* single O₂ molecule in an interstitial position in amorphous 5:1 Ga-Zn oxide, charge 0, O₂ molecule with spin multiplicity 3, neither oxygen atom bound to a metal: DFT-r2SCAN (remark: a learned potential made the glass) oxygen–oxygen bond length 1.204 Å, highest defect-mode frequency in the harmonic, fixed-host approximation 1591 cm⁻¹, mean Bader charge on those oxygen atoms -0.03 e
* O_i in a-Ga-Zn-O (Ga:Zn = 2:1), charge 0, as a peroxide ion, with O bonded to Ga at 1.96 Å, Zn at 2.02 Å, and O bonded to Zn at 1.98 Å, Ga at 1.98 Å: DFT-r2SCAN (remark: a learned potential made the glass) oxygen–oxygen bond length 1.541 Å, highest defect-mode frequency in the harmonic, fixed-host approximation 794 cm⁻¹, mean Bader charge on those oxygen atoms -0.73 e